DFT results

adatom of Pd on free-standing pentagonal monolayer PdSe2 by dielectric-dependent range-separated hybrid r2SCAN (remark: such values missed their lab check) → (0/+1) CTL above the VBM 0.45 eV, (0/+1) CTL below the CBM 2.36 eV, CTL (+1/0) w.r.t. vacuum -5.85 eV, (-1/0) CTL above the VBM 2.03 eV, (-1/0) CTL below the CBM 0.77 eV, CTL (0/-1) w.r.t. vacuum -4.27 eV
clean (110) facet of Mo, reaction Mo(CO)6 → Mo(CO)5* + CO* at a full inhibitor layer of methanethiol (bound by MeSH → CH3S* + ½ H2; 7.8 per nm²), 1.54 nm² cell by optB88-vdW//r2SCAN+rVV10 (remark: not checked against measurements) → ΔEr for forming the adsorbed products from the non-interacting reactants 0.34 eV
supported Ni_6 cluster on bare c-TaN(100) with a distorted substrate, lowest form found, unreacted with the surface by r2SCAN+rVV10 (remark: this method missed its lab check; rests on an intact structure that is metastable against reacting with the surface; the slab's magnetism may be an artefact; a soft, vacancy-free slab, unlike the real crystal; the flat form isn't level) → binding energy per atom relative to isolated adatoms (positive = bound) 0.75 eV, E_(N−1) + E1 − EN (adsorbed clusters and isolated adatom) 1.10 eV, E_form per atom (vs. bulk metal) 0.93 eV, Eb = (E_slab + n E_atom − E_cluster/slab)/n 3.92 eV, energy required to break up into separate 4- and 2-atom clusters on the surface 1.04 eV, energy required to break up into separate 3- and 3-atom clusters on the surface 1.10 eV
Ge–O bond cleavage in GeCl3-OGeH3 (a cluster model of GeO2) by HF2⁻ in aqueous solution, 3 further explicit waters, etchant at 1 mol/L, associative path by B3LYP-D4/C-PCM (remark: this method missed its lab check; rough, as its top isn't a saddle) → rise in G at 25 °C evaluated between the same two points as the ωB97M-V barrier 42.0 kJ/mol
tantalum disilicide (space group P6222, No. 180), substitutional manganese on the silicon site (Mn(Si)) by RPBE on r2SCAN geometries (remark: not checked against measurements) → solution energy of Mn relative to bulk Mn and bulk Si 0.93 eV
wurtzite BeO (space group P63mc), vacancy of Be, charge -2 by r2SCAN (remark: such values missed their lab check, which had only other elements) → initial-state Be 1s BE shift vs. the perfect crystal (avg. of 11 atoms, 2.6 Å from defect center) -1.57 eV, initial-state Be 1s core-level binding energy shift relative to the pristine crystal for an atom 2.7 Å from the defect center -1.58 eV
diamond cubic silicon, nitrogen–oxygen defect pair (N(Si)–O(i)), charge 0, spin 1/2, about C1 symmetry, nucleus: Si with 4 Si at 2.35 to 2.36 Å, 5.81 Å from the atom with the most spin by r2SCAN on HSE06 geometries → ∫(ρ↑ − ρ↓) dV over the atom's Voronoi cell 0.018 electrons
copper (space group Fm-3m, No. 225), interstitial phosphorus diffusion, at the highest saddle for diffusion in three dimensions, P next to 6 Cu, host Cu displaced off the lattice sites by r2SCAN → Bader charge on P -0.31 e, P Bader volume 12.9 Å3
an isolated pair of neutral Ne and S atoms, lowest electronic state found, classical scattering by the repulsive part of the potential, by centre-of-mass energy by scalar-relativistic MP2 (remark: not checked against measurements) → diffusion cross section at 100 eV 2.22 Å², diffusion cross section at 300 eV 1.29 Å², diffusion cross section at 1000 eV 0.575 Å², diffusion cross section at 3000 eV 0.228 Å²
amorphous ternary oxide containing indium and zinc in a mole ratio of 1 to 1, In atom (with a share of the trapped electrons; neighbours O at 2.14, 2.17, 2.28, 2.28 and 2.43 Å; nearest metal Zn at 2.78 Å; 1.8 Å from the defect) at an O vacancy (charge 0; the missing O was bonded to 2 In and 1 Zn; nearest metals In at 1.7 Å, Zn at 1.7 Å, In at 1.8 Å, Zn at 3.4 Å and Zn at 3.5 Å) by LAK ΔSCF on r2SCAN geometries (remark: not checked against measurements; a learned potential made the glass) → In 3d core-level binding energy shift relative to the In average in the defect-free film -0.05 eV
H-terminated 4H-SiC(0001), reaction SiH3(g) + H* → SiH4(g) (abstraction by a radical) at a surface Si atom, 0.98 nm² cell by r2SCAN+rVV10 → Bader charge of the reacting H atom at the transition state -0.52 e
SiGe (F-43m) with Ga replacing 3.12% of the Ge atoms (7.3×10²⁰ cm⁻³), ordered alloy, periodic array of neutral dopants, at the undoped r2SCAN lattice, no spin-orbit coupling by r2SCAN (remark: not checked against measurements) → Fermi energy below the valence band edge for jellium doping of the pure host to the same hole density 0.295 eV
ligand-dissociation step Ru(cyclo[C(CHCH3)CHCHCHCH])* ⟶ Ru* + cyclo[C(CHCH3)CHCHCHCH]* at the Ru(0001) surface by rev-vdW-DF2 (remark: this method puts whole depositions too far uphill) → ΔEr (each adsorbed species calculated separately) -0.47 eV
pair of neutral Xe and Ir atoms in vacuum, lowest electronic state found, spin-unrestricted by scalar-relativistic r2SCAN → mean-square total spin ⟨S²⟩ at a distance of 0.9 Å 0.75, mean-square total spin ⟨S²⟩ at a distance of 1 Å 0.75, mean-square total spin ⟨S²⟩ at a distance of 1.1 Å 0.75, mean-square total spin ⟨S²⟩ at a distance of 1.2 Å 0.75, mean-square total spin ⟨S²⟩ at a distance of 1.3 Å 0.75, mean-square total spin ⟨S²⟩ at a distance of 1.4 Å 0.76
glassy InGaZnO4, O atom (bonded to 1 In and 2 Zn; 2.33 Å from the defect) at an O vacancy holding one H (charge -1; as H on metal; the missing O was bonded to 1 In, 1 Ga and 1 Zn; nearest metals Ga at 1.8 Å, Zn at 2.1 Å, In at 2.6 Å, Zn at 2.7 Å and Zn at 3.3 Å) by HSE06 on r2SCAN geometries (remark: such values missed their lab check; a learned potential made the glass; it may ionize in a larger cell; metals trap two of the electrons, and in HSE06 such forms are almost never as stable as charge +1; includes a lasting rearrangement of the glass) → electric quadrupole coupling constant C_Q of the O-17 nucleus 1.97 MHz
the gas-phase reaction BH3 → BH2 + H by a collision-limit estimate on CCSD(T)//PBE0-D3(BJ) with Lindemann falloff (remark: not checked against measurements) → upper-limit log10 k (k in s⁻¹) at 300 °C with 100 Pa of N2 as bath gas -28.3
gas-phase dissociative electron attachment e⁻ + NEt3 → CH3CHN(CH2CH3)2⁻ + H, parent molecule: triethylamine by r2SCAN-D4//ωB97X-D3(BJ) (remark: not checked against measurements) → thermodynamic threshold energy at 0 K 3.95 eV
β-gallium(III) oxide, aluminum–vacancy defect pair (Al(Ga)–Vac(Ga)), charge -1, spin 1, on the Ga site with 4 O at a mean 1.84 Å and the Ga site with 4 O at a mean 1.84 Å, about C2h symmetry, nucleus: Ga with 6 O at 1.92 to 2.09 Å, 1.97 Å from the atom with the most spin, mean of 4 alike by PBEsol on HSE06 geometries → CQ(⁶⁹Ga) 10.9 MHz, ∫(ρ↑ − ρ↓) dV over the atom's Voronoi cell -0.005 electrons
gas-phase protolysis MoH2Cp2 + HI → MoH2CpI + CpH by PBE0-D3(BJ)//ωB97X-D3(BJ) (remark: the same calculation in ωB97M-V missed its lab check on transition metals' reaction enthalpies) → heat of reaction ΔH at 298 K 129.6 kJ/mol
clean monoclinic HfO2(-111) surface, one impact of a neutral 25 eV H atom, incident along the normal, aimed at a point 0.1 Å from the highest Hf atom, on a line that passes 1.69 Å from O at the top and 0.10 Å from Hf 0.9 Å below the top, slab at 0 K by RPBE molecular dynamics (remark: not checked against measurements; one trajectory, not a mean) → number of target bonds broken and not re-formed 0.00
gas-phase reaction AlH(CH3)Cl → Al(CH2)Cl + H2 by transition-state theory on r2SCAN-D4//PBE0-D3(BJ) with Lindemann falloff (remark: the same calculation in ωB97M-V missed its lab check on main-group rates; the saddle lies below the separated products) → lg(k/s⁻¹) at 300 °C in 100 Pa of N2 -14.0
AlMe2Cl adsorbed on a free monolayer of MoSe2, coverage 0.66 per nm², intact by r2SCAN+rVV10 → deformation energy of the surface 0.01 eV, adsorbate contribution to the deformation energy 0.13 eV, interaction energy of adsorbate and substrate frozen in their adsorbed geometries -0.72 eV, E_ads,nl (nonlocal dispersion part of the adsorption energy) -0.34 eV
interstitial B inside the layer in free-standing monolayer 2H-WSe2 by dielectric-dependent range-separated hybrid r2SCAN → q at EF = E_VBM + Eg/2 0.00 e, q_max (stable charge states) 1 e, lower end of the range of stable charges -1 e
reaction of HfF4 with Si2H6 to form Hf(SiH3)F3 and SiH3F in the gas phase by r2SCAN-D4//ωB97X-D3(BJ) (remark: not checked against measurements) → heat of reaction ΔH at 298 K 100.2 kJ/mol
Ir6 adsorbed on CH3-terminated α-cristobalite SiO2(101) (4.9 Si-CH3/nm²), lowest form found, unreacted with the surface by r2SCAN+rVV10 (remark: this method missed its lab check; rests on an intact structure that is metastable against reacting with the surface) → binding energy per atom relative to isolated adatoms (positive = bound) 3.57 eV, E_(N−1) + E1 − EN (adsorbed clusters and isolated adatom) 5.03 eV, E_form per atom (vs. bulk metal) 3.38 eV, Eb = (E_slab + n E_atom − E_cluster/slab)/n 4.20 eV, energy required to break up into separate 4- and 2-atom clusters on the surface 4.74 eV, energy required to break up into separate 3- and 3-atom clusters on the surface 5.07 eV
tin atom replacing aluminum at the Σ3 [1-10](112) symmetric tilt grain boundary in RuAl of CsCl type, one solute atom per 0.87 nm² by PBEsol (remark: not checked against measurements) → minimum segregation energy over all sites, relative to a substitutional site in bulk RuAl (negative if bound) -0.11 eV
an extra Cu atom in organosilicate glass (SiCOH) with CH2 as a quarter of its bridges, charge 0, mean over cells' lowest sites by r2SCAN+rVV10 on r2SCAN geometries (remark: not checked against measurements; the glass is a bond-switching model) → solution energy referenced to bulk Cu 3.19 eV, solution energy (atomic Cu reference) -0.95 eV
the aqueous cleavage of the Si-N bond of Si(NH2)3-NH2 (a cluster model of silicon nitride) by two HF, 3 further explicit waters, etchant at 1 mol/L, its parts already together, associative path by r2SCAN-D4/SMD//B3LYP-D4 (remark: this method missed its lab check) → Gibbs free energy of the reactant complex relative to the separated reactants at 25 °C -21.7 kJ/mol, activation free energy from the separated reactants to the first transition state (Si–F bond formation) at 25 °C -5.7 kJ/mol, relative free energy ΔG of the adduct IM1 at 25 °C (separated reactants taken as zero) -58.7 kJ/mol, Gibbs free energy of TS2 (2 H transfers) relative to the separated reactants at 25 °C -60.4 kJ/mol, G_rel of intermediate 2 (adduct, 25 °C, reference: reactants at infinite separation) -94.9 kJ/mol, ΔG(separated reactants → Si-N cleavage TS3) at 25 °C -52.1 kJ/mol
TaCl5 + BH3 → TaHCl4 + BH2Cl (gas-phase ligand exchange) by collision-limit rate theory on PBE0-D3(BJ)//ωB97X-D3(BJ) (remark: not checked against measurements; no saddle was found, and the real rate may be far lower) → log10 of an upper limit on the rate constant (cm³ molecule⁻¹ s⁻¹) at 100 °C in the high-pressure limit -10.6, log10 of an upper limit on the rate constant (cm³ molecule⁻¹ s⁻¹) at 200 °C in the high-pressure limit -10.0, log10 of an upper limit on the rate constant (cm³ molecule⁻¹ s⁻¹) at 300 °C in the high-pressure limit -9.7, log10 of an upper limit on the rate constant (cm³ molecule⁻¹ s⁻¹) at 400 °C in the high-pressure limit -9.5
bixbyite indium(III) oxide, substitutional scandium on the indium site (Sc(In)), C2-symmetric In site, neutral by r2SCAN → smallest eigenvalue of the on-site force-constant matrix of Sc 13.2 eV/Å², on-site IFC of Sc (intermediate axis) 15.3 eV/Å², maximum principal value of the onsite force-constant tensor Φii of the scandium atom 16.0 eV/Å²
clean alpha-Al2O3 (0001), ordered monolayer of the amine C10H6F17N (R-NH2 → RNH2*, R = 1H,1H,2H,2H-perfluorodecyl) by r2SCAN+rVV10 on rev-vdW-DF2 geometries (remark: not checked against measurements; a small difference, which magnifies errors) → reaction energy ΔEr per molecule inserted into the monolayer (from 2.04 to 2.56 molecules/nm², negative if downhill) -2.4 eV, reaction energy ΔEr per molecule inserted into the monolayer (from 2.56 to 3.41 molecules/nm², negative if downhill) -2.3 eV
aluminum in place of an titanium atom in amorphous Ti38B25N37, mean over sites by r2SCAN (remark: not checked against measurements; a learned potential made the glass) → substitutional energy with respect to bulk aluminum and bulk titanium 1.66 eV